First-principles data

With LAK on r2SCAN geometries, we obtain for a Ga atom (bonded to 4 O; 3.73 Å from the defect) at interstitial H (charge -1; as H on metal; nearest metals In at 1.8 Å, In at 2.1 Å, Zn at 3.0 Å, In at 3.1 Å and In at 3.4 Å) in amorphous InGaZnO_x (In/Ga/Zn molar ratio 4/1/1) (remark: such values missed their lab check; a learned potential made the glass; usually not the lowest form at this charge) a C_Q(⁷¹Ga) of -7.8 MHz.
With LAK on r2SCAN geometries, we obtain for a Ga atom (bonded to 5 O; 3.10 Å from the defect) at interstitial H (charge -1; as H on metal; nearest metals Ga at 1.5 Å, Ga at 2.7 Å, Ga at 2.8 Å, Ga at 2.9 Å and Ga at 3.1 Å) in amorphous InGaO_x (In/Ga = 1/5) (remark: such values missed their lab check; a learned potential made the glass; usually not the lowest form at this charge; the sign means little, as η is near 1) a C_Q(⁷¹Ga) of 18.4 MHz.
Calculations on a Ga atom (bonded to 5 O at 1.91 to 2.03 Å) in amorphous InGaO_x (In/Ga = 1/2) (defect-free, quenched sample 4) with HSE06 on r2SCAN geometries (remark: such values missed their lab check; a learned potential made the glass) yield a C_Q(⁷¹Ga) of -14.0 MHz.
With r2SCAN, we obtain for a Ga atom (bonded to 5 O; 3.70 Å from the defect) at an O vacancy holding one H (charge -1; as H on metal; the missing O was bonded to 3 Ga and 1 Zn; nearest metals Ga at 1.6 Å, Ga at 1.7 Å, Ga at 2.3 Å, Zn at 2.6 Å and Ga at 3.4 Å) in amorphous GaZnO_x (Ga/Zn = 5/1) (remark: such values missed their lab check; a learned potential made the glass; metals trap two of the electrons) a C_Q(⁷¹Ga) of 20.6 MHz and an asymmetry parameter of the nuclear quadrupole interaction of 0.44.
Calculations on a Ga atom (bonded to 5 O at 1.83 to 2.01 Å) in amorphous Ga2O3 (defect-free, quenched sample 5) with r2SCAN (remark: such values missed their lab check; a learned potential made the glass) yield a C_Q(⁷¹Ga) of -8.4 MHz and an asymmetry parameter of the nuclear quadrupole interaction of 0.58.
Calculations on a Ga atom (bonded to 5 O; 2.15 Å from the defect) at an O vacancy holding one H (charge -1; as H on metal; the missing O was bonded to 1 Ga and 3 Zn; nearest metals Zn at 1.7 Å, Zn at 1.9 Å, Ga at 2.2 Å, Zn at 2.6 Å and Ga at 3.2 Å) in amorphous GaZnO_x (Ga/Zn = 1/1) with r2SCAN (remark: such values missed their lab check; a learned potential made the glass; metals trap two of the electrons) yield a C_Q(⁷¹Ga) of -4.3 MHz and an asymmetry parameter of the nuclear quadrupole interaction of 0.27.
With LAK on r2SCAN geometries, we obtain for a Ga atom (bonded to 4 O; to 5 O without the defect; 3.23 Å from the defect) at interstitial H (charge +1; as a hydroxyl; nearest metals Ga at 2.5 Å, Zn at 2.6 Å, Ga at 2.7 Å, In at 2.7 Å and In at 2.8 Å) in amorphous InGaZnO_x (In/Ga/Zn molar ratio 1/1/2) (remark: such values missed their lab check; a learned potential made the glass; includes a lasting rearrangement of the glass) a C_Q(⁷¹Ga) of -21.0 MHz.
Calculations on a Ga atom (bonded to 4 O; 3.65 Å from the defect) at an O vacancy (charge 0; the missing O was bonded to 2 Ga and 1 Zn; nearest metals Ga at 1.5 Å, Zn at 1.8 Å, In at 2.5 Å, Ga at 3.0 Å and Zn at 3.2 Å) in amorphous InGaZnO_x (In/Ga/Zn molar ratio 2/3/1) with LAK on r2SCAN geometries (remark: such values missed their lab check; a learned potential made the glass) yield a C_Q(⁷¹Ga) of -11.4 MHz.
With LAK on r2SCAN geometries, we obtain for a Ga atom (bonded to 4 O; 2.39 Å from the defect) at interstitial H (charge -1; as a hydroxyl; nearest metals Zn at 2.3 Å, Ga at 2.4 Å, Ga at 2.5 Å, Zn at 2.6 Å and Ga at 3.3 Å) in amorphous GaZnO_x (Ga/Zn = 2/1) (remark: such values missed their lab check; a learned potential made the glass; it may ionize in a larger cell; metals trap two of the electrons) a C_Q(⁷¹Ga) of -11.5 MHz.
With LAK on r2SCAN geometries, we obtain for a Ga atom (bonded to 5 O; 2.56 Å from the defect) at interstitial H (charge -1; as a hydroxyl; nearest metals Ga at 2.4 Å, Ga at 2.6 Å, Zn at 2.7 Å, Ga at 2.8 Å and In at 3.0 Å) in amorphous InGaZnO_x (In/Ga/Zn molar ratio 1/4/1) (remark: such values missed their lab check; a learned potential made the glass; it may ionize in a larger cell; metals trap two of the electrons, and in HSE06 such forms are almost never as stable as charge +1) a C_Q(⁷¹Ga) of 14.4 MHz.
Calculations on a Ga atom (bonded to 4 O; 2.58 Å from the defect) at interstitial H (charge +1; as a hydroxyl; nearest metals Zn at 2.3 Å, Zn at 2.4 Å, Zn at 2.4 Å, Ga at 2.6 Å and Zn at 3.1 Å) in amorphous Ga-Zn oxide (Ga:Zn = 1:5) with HSE06 on r2SCAN geometries (remark: such values missed their lab check; a learned potential made the glass; includes a lasting rearrangement of the glass) yield a C_Q(⁷¹Ga) of 14.1 MHz.
Calculations on a Ga atom (bonded to 4 O; 3.04 Å from the defect) at interstitial H (charge +1; as a hydroxyl; nearest metals Zn at 2.3 Å, Zn at 2.5 Å, Ga at 2.6 Å, Zn at 2.8 Å and Zn at 2.9 Å) in amorphous GaZnO_x (Ga/Zn = 1/2) with HSE06 on r2SCAN geometries (remark: such values missed their lab check; a learned potential made the glass) yield a C_Q(⁷¹Ga) of -12.4 MHz.
With LAK on r2SCAN geometries, we obtain for a Ga atom (bonded to 4 O; to 5 O without the defect; 2.23 Å from the defect) at an O vacancy (charge +2; the missing O was bonded to 1 In and 3 Ga; nearest metals Ga at 2.2 Å, Ga at 2.3 Å, Ga at 2.3 Å, In at 2.7 Å and Ga at 3.0 Å) in amorphous In-Ga oxide (In:Ga = 1:1) (remark: such values missed their lab check; a learned potential made the glass) a C_Q(⁷¹Ga) of -15.9 MHz.
Calculations on a Ga atom (with a share of the trapped electrons; neighbours O at 1.96, 2.00, 2.02 and 2.02 Å; nearest metal In at 2.77 Å; 1.91 Å from the defect) at an O vacancy holding one H (charge -1; as H on metal; the missing O was bonded to 1 In and 2 Ga; nearest metals In at 1.7 Å, Ga at 1.9 Å, Ga at 2.4 Å, In at 3.2 Å and Ga at 3.4 Å) in amorphous InGaO_x (In/Ga = 2/1) with HSE06 on r2SCAN geometries (remark: such values missed their lab check; a learned potential made the glass; it may ionize in a larger cell; metals trap two of the electrons, and in HSE06 such forms are almost never as stable as charge +1) yield a C_Q(⁷¹Ga) of 11.4 MHz and an asymmetry parameter of the nuclear quadrupole interaction of 0.26.
Calculations on a Ga atom (bonded to 4 O and 1 H; to 4 O without the defect; 1.81 Å from the defect) at interstitial H (charge -1; as H on metal; nearest metals Zn at 1.7 Å, Ga at 1.8 Å, In at 2.6 Å, Ga at 3.0 Å and Zn at 3.0 Å) in amorphous InGaZnO_x (In/Ga/Zn molar ratio 2/1/3) with LAK on r2SCAN geometries (remark: such values missed their lab check; a learned potential made the glass; usually not the lowest form at this charge; the sign means little, as η is near 1) yield a C_Q(⁷¹Ga) of 10.1 MHz.
Calculations on a Ga atom (bonded to 4 O; 3.40 Å from the defect) at an O vacancy holding one H (charge -1; as H on metal; the missing O was bonded to 1 In, 1 Ga and 2 Zn; nearest metals Zn at 1.3 Å, Ga at 1.9 Å, Zn at 1.9 Å, In at 2.6 Å and Ga at 3.2 Å) in a-InGaZnO4 obtained at a quenching rate of 3 K ps⁻¹ with LAK on r2SCAN geometries (remark: such values missed their lab check; a learned potential made the glass; it may ionize in a larger cell; metals trap two of the electrons, and in HSE06 such forms are almost never as stable as charge +1) yield a C_Q(⁷¹Ga) of 10.6 MHz.